{"formula": "breakdown of RuH(PF3) already adsorbed on Al/Ru-terminated RuAl(110) into RuH* and PF3*", "xc": "rev-vdW-DF2", "remark": "this method puts whole depositions too far uphill; a ligand is bound by another atom than usual", "reaction energy (each species adsorbed separately) [eV]": 0.09}
{"formula": "reaction Ni(acac)* → Ni(CH3C(O)CHC(CH2)O)* + H* on Al-terminated NiAl(100)", "case": "acac: acetylacetonate", "xc": "RPBE//rev-vdW-DF2", "remark": "this method puts whole depositions too far uphill", "reaction energy (each species adsorbed separately) [eV]": -0.59}
{"formula": "reaction Zr(cyclo[CCHCHCHCH])* → Zr* + cyclo[CCHCHCHCH]* on Al-terminated D023-ZrAl3(110)", "xc": "RPBE//rev-vdW-DF2", "remark": "this method puts whole depositions too far uphill", "reaction energy (each species adsorbed separately) [eV]": 1.57}
{"formula": "reaction Al(N(CH3)2)3Cl* → Al(N(CH3)2)2Cl* + N(CH3)2* on Al/Cu-terminated η2-CuAl(001) (axes b < c < a)", "xc": "RPBE//rev-vdW-DF2", "remark": "this method puts whole depositions too far uphill", "reaction energy (each species adsorbed separately) [eV]": -0.50}
{"formula": "reaction Ni(EtCp)2* + H* → Ni(EtCp)* + EtCpH* on Ni(111)", "case": "EtCpH: 1-ethylcyclopentadiene", "xc": "r2SCAN+rVV10//rev-vdW-DF2", "remark": "this method puts whole depositions too far uphill", "reaction energy (each species adsorbed separately) [eV]": -1.09}
{"formula": "the reaction cyclo[C(CH2CH3)CH2CH2CHCH]* → EtCpH* + H* on Ir(100)", "case": "EtCpH: 1-ethylcyclopentadiene", "xc": "rev-vdW-DF2", "remark": "not checked against measurements", "reaction energy (each species adsorbed separately) [eV]": -0.87}
{"formula": "dissociation of adsorbed COH into CO* and H* on Al-terminated Ni2Al3(10-11)", "xc": "RPBE//rev-vdW-DF2", "remark": "not checked against measurements", "reaction energy (each species adsorbed separately) [eV]": -0.43}
{"formula": "elementary step *O2 → 2 *O on Rh(211) in the presence of 1.7 adsorbed EtCp per nm²", "case": "1.78 nm² cell", "xc": "optB88-vdW//rev-vdW-DF2", "remark": "not checked against measurements; it may split as it lands", "reaction energy (each species adsorbed separately) [eV]": -2.69}
{"formula": "amorphous Si4O5N2", "case": "reaction Si-N + HCl → Si-Cl + H-N of one molecule with one Si-N bond, at one 1.73 Å bond picked as typical, with the attacked Si bonded to 2 O and 2 N, and the leaving N to 3 Si at angles of 107° and 129° to the bond", "xc": "r2SCAN on r2SCAN+rVV10 geometries", "remark": "the same calculation in r2SCAN+rVV10 missed its lab check on reaction energies; a learned potential made the glass; the attacked bond doesn't fully break", "reaction energy (from the free gas and the empty glass, negative if favourable) [eV]": 1.43}
{"formula": "a-SiO2 slab with a surface OH concentration of 4.1 per nm²", "case": "reaction O-H* + O-Si(OH)3* → (O)2Si(OH)2* + H2O (condensation; following O-H* + SiCl4 → O-SiCl3* + HCl and then O-SiCl3* + H2O → O-SiCl2(OH)* + HCl and then O-SiCl2(OH)* + H2O → O-SiCl(OH)2* + HCl and then O-SiCl(OH)2* + H2O → O-Si(OH)3* + HCl; the grafted Si is bonded to one O of the surface), 1.45 nm² cell", "xc": "HSE06-D3(BJ)//r2SCAN+rVV10", "remark": "not checked against measurements; one patch of a glass that a learned potential made", "reaction energy (to the separated products) [eV]": 0.75, "reaction energy (to the separated products, at the best site found) [eV]": 0.55, "reaction energy (to the adsorbed products, before desorption) [eV]": 0.26, "desorption energy of the gaseous product [eV]": 0.49}
{"formula": "loss of one H atom from adsorbed HCHO to the Si/Ti-terminated Ti5Si3(0001) surface, leaving HCO* and H*", "xc": "r2SCAN+rVV10//rev-vdW-DF2", "remark": "not checked against measurements; run without spin, with rev-vdW-DF2's change with spin added; the program warned about an electronic state", "reaction energy (each species adsorbed separately) [eV]": -1.24}
{"formula": "O2* dissociation to 2 O* on Ru(0001) + 1.3 hfac/nm²", "case": "1.59 nm² cell, hfac: hexafluoroacetylacetonate", "xc": "r2SCAN+rVV10//rev-vdW-DF2", "remark": "not checked against measurements; an adsorbed state may be short-lived; it may split as it lands", "reaction energy (each species adsorbed separately) [eV]": -4.34}
{"formula": "silicon-rich amorphous SiN:H network in which H makes up 13% of the atoms (Si52N56H16 cell)", "case": "reaction Si-N + HBr → Si-Br + H-N of one molecule with one Si-N bond, at one 1.74 Å bond picked for a low transition state and for a low product, with the attacked Si bonded to 2 N and 2 Si, and the leaving N to 1 H and 2 Si at angles of 113° and 138° to the bond", "xc": "PBE0-D3(BJ) on r2SCAN+rVV10 geometries", "remark": "the same calculation in r2SCAN+rVV10 missed its lab check on reaction energies; the glass is a bond-switching model; the attacked bond doesn't fully break", "reaction energy (from the free gas and the empty glass, negative if favourable) [eV]": -0.84}
{"formula": "Si(111) covered by 1 ML H (one per top Si atom)", "case": "etch step (*Si)SiHF2 + H(g) → *Si• + SiH2F2(g) (H• breaking the last Si-Si back bond), 1.15 nm² cell", "xc": "RPBE//r2SCAN+rVV10", "remark": "not checked against measurements", "reaction energy (from the separated reactants to the separated products) [eV]": -1.38, "reaction energy (from the separated reactants to the adsorbed products, before desorption) [eV]": -1.26, "desorption energy of the gaseous product [eV]": -0.12}
{"formula": "the reaction Hf(N(CH3)2)2(NH3)(Cp)* → Hf(N(CH3)2)(NH3)(Cp)* + N(CH3)2* on Hf/N-terminated HfN(100)", "xc": "rev-vdW-DF2", "remark": "this method puts whole depositions too far uphill", "reaction energy (each species adsorbed separately) [eV]": 0.12}
{"formula": "Si0.5Ge0.5(100)-p(2×2) buckled-dimer surface, no adsorbates", "case": "etch step XeF2(g) → F (on 1 Si) + XeF (on 1 Ge) (XeF2 breaking its Xe-F bond), 1.22 nm² cell", "xc": "HSE06-D3(BJ)//r2SCAN+rVV10", "remark": "not checked against measurements; one random arrangement of the alloy", "reaction energy (from the separated reactants to the product) [eV]": -4.17}